Within rVV10, monoclinic C₄HN₅ (P2₁/c) is found to have a hole effective mass (harmonic mean over directions) of 5.212 m_e.